When holes in Y2O2(CN2) (P-3m1) is calculated with r2SCAN with spin–orbit coupling, the thermoelectric power (TEP) at room temperature with doping of 1e+18 per cubic centimetre is 750 uV/K, the thermoelectric power (TEP) at room temperature with doping of 1e+19 per cubic centimetre is 552 uV/K, the thermoelectric power (TEP) at room temperature with doping of 1e+20 per cubic centimetre is 353 uV/K and the thermoelectric power (TEP) at room temperature with doping of 1e+21 per cubic centimetre is 155 uV/K.
When electron transport in γ-orthorhombic B is calculated with r2SCAN with spin–orbit coupling, the thermoelectric power (TEP) at room temperature with doping of 1e+18 per cubic centimetre is -564 uV/K, the thermoelectric power (TEP) at room temperature with doping of 1e+19 per cubic centimetre is -367 uV/K, the thermoelectric power (TEP) at room temperature with doping of 1e+20 per cubic centimetre is -182 uV/K and the thermoelectric power (TEP) at room temperature with doping of 1e+21 per cubic centimetre is -53 uV/K.
When electron transport in RbCd(CO3)F (P-6m2) is calculated with r2SCAN with spin–orbit coupling, the thermoelectric power (TEP) at room temperature with doping of 1e+18 per cubic centimetre is -386 uV/K, the thermoelectric power (TEP) at room temperature with doping of 1e+19 per cubic centimetre is -197 uV/K and the thermoelectric power (TEP) at room temperature with doping of 1e+20 per cubic centimetre is -60 uV/K.
We ran r2SCAN with spin–orbit coupling on holes in Sn2P2Se6 (P21/c) (remark: The undoped crystal's own electrons and holes change the coefficient by 10 μV/K or more up to 10¹⁸ per cm³ at 900 K, and the second set's often at heavier doping and lower temperature too. Those values hang on the gap, and on giving electrons and holes the same relaxation time. r2SCAN usually makes a gap too narrow. HSE06 gives these bands a gap of 1.67 eV) and found that its thermoelectric power (TEP) at room temperature with doping of 1e+18 per cubic centimetre is 562 uV/K, its thermoelectric power (TEP) at room temperature with doping of 1e+19 per cubic centimetre is 365 uV/K, its thermoelectric power (TEP) at room temperature with doping of 1e+20 per cubic centimetre is 182 uV/K and its thermoelectric power (TEP) at room temperature with doping of 1e+21 per cubic centimetre is 68 uV/K.
When free holes in Pr2O2Te (I4/mmm) is calculated with HSE, the thermoelectric power (TEP) at room temperature with doping of 1e+18 per cubic centimetre is 625 uV/K, the thermoelectric power (TEP) at room temperature with doping of 1e+19 per cubic centimetre is 428 uV/K, the thermoelectric power (TEP) at room temperature with doping of 1e+20 per cubic centimetre is 235 uV/K and the thermoelectric power (TEP) at room temperature with doping of 1e+21 per cubic centimetre is 74 uV/K.
When electron transport in Ba2ZnS3 (Pnma) is calculated with HSE06 with spin–orbit coupling, the thermoelectric power (TEP) at room temperature with doping of 1e+18 per cubic centimetre is -436 uV/K, the thermoelectric power (TEP) at room temperature with doping of 1e+19 per cubic centimetre is -244 uV/K, the thermoelectric power (TEP) at room temperature with doping of 1e+20 per cubic centimetre is -88 uV/K and the thermoelectric power (TEP) at room temperature with doping of 1e+21 per cubic centimetre is -26 uV/K.
When free holes in InAlSb2 (R3m) is calculated with HSE06 with spin–orbit coupling, the thermoelectric power (TEP) at room temperature with doping of 1e+18 per cubic centimetre is 315 uV/K, the thermoelectric power (TEP) at room temperature with doping of 1e+19 per cubic centimetre is 154 uV/K and the thermoelectric power (TEP) at room temperature with doping of 1e+20 per cubic centimetre is 77 uV/K.
We ran r2SCAN with spin–orbit coupling on electrons in Cs2Al2Si3O10 (Fdd2) and found that its thermoelectric power (TEP) at room temperature with doping of 1e+18 per cubic centimetre is -392 uV/K, its thermoelectric power (TEP) at room temperature with doping of 1e+19 per cubic centimetre is -203 uV/K and its thermoelectric power (TEP) at room temperature with doping of 1e+20 per cubic centimetre is -63 uV/K.
We ran r2SCAN with spin–orbit coupling on electron transport in Ba2MgGe2O7 (P-42_1m) and found that its thermoelectric power (TEP) at room temperature with doping of 1e+18 per cubic centimetre is -382 uV/K, its thermoelectric power (TEP) at room temperature with doping of 1e+19 per cubic centimetre is -193 uV/K and its thermoelectric power (TEP) at room temperature with doping of 1e+20 per cubic centimetre is -58 uV/K.
When electron transport in beta-SbO2 (C2/c) is calculated with HSE06 with spin–orbit coupling, the thermoelectric power (TEP) at room temperature with doping of 1e+18 per cubic centimetre is -533 uV/K, the thermoelectric power (TEP) at room temperature with doping of 1e+19 per cubic centimetre is -335 uV/K, the thermoelectric power (TEP) at room temperature with doping of 1e+20 per cubic centimetre is -147 uV/K and the thermoelectric power (TEP) at room temperature with doping of 1e+21 per cubic centimetre is -31 uV/K.
We ran r2SCAN with spin–orbit coupling on holes in NdZnAsO (P4/nmm) (remark: The undoped crystal's own electrons and holes change the coefficient by 10 μV/K or more up to 10¹⁸ per cm³ at 900 K, and the second set's often at heavier doping and lower temperature too. Those values hang on the gap, and on giving electrons and holes the same relaxation time. r2SCAN usually makes a gap too narrow. In the DFT code and without spin-orbit coupling, HSE06 gives these bands a gap of 1.61 eV) and found that its thermoelectric power (TEP) at room temperature with doping of 1e+18 per cubic centimetre is 470 uV/K, its thermoelectric power (TEP) at room temperature with doping of 1e+19 per cubic centimetre is 284 uV/K, its thermoelectric power (TEP) at room temperature with doping of 1e+20 per cubic centimetre is 148 uV/K and its thermoelectric power (TEP) at room temperature with doping of 1e+21 per cubic centimetre is 47 uV/K.
We ran r2SCAN with spin–orbit coupling on electron transport in post-aragonite BaCO3 and found that its thermoelectric power (TEP) at room temperature with doping of 1e+18 per cubic centimetre is -755 uV/K, its thermoelectric power (TEP) at room temperature with doping of 1e+19 per cubic centimetre is -557 uV/K, its thermoelectric power (TEP) at room temperature with doping of 1e+20 per cubic centimetre is -361 uV/K and its thermoelectric power (TEP) at room temperature with doping of 1e+21 per cubic centimetre is -180 uV/K.